DFT (r2SCAN) gives TaPO5 [C2/c] a lattice parameter a of 7.450 Å, a cell parameter along the b axis of 7.378 Å, a unit-cell parameter c of 7.422 Å, a density ρ of 5.465 g cm⁻³, a ⟨dNN⟩ of 1.641 Å and an angle between the a and c axes of the conventional cell of 119.6 deg.

DFT-PBEsol predicts that tetragonal LaCoCuSi₂ [I-4m2, tetragonal] has a lattice parameter a of 4.078 Å and a unit-cell parameter c of 9.702 Å.

DFT-PBE gives TiVO4 [Cmmm] a lattice parameter a of 6.518 Å, a cell parameter along the b axis of 6.578 Å, a unit-cell parameter c of 2.906 Å, a density ρ of 4.340 g cm⁻³, a ⟨dNN⟩ of 1.937 Å and an average nearest-neighbor distance around V (CN = 6) of 1.940 Å.

DFT-PBEsol predicts that a (0001) film of Si₃N₄ (about 7 Å thick) has a lattice parameter a of 7.648 Å, a ⟨dNN⟩ of 1.682 Å and a z_max − z_min of the atomic positions of 6.375 Å.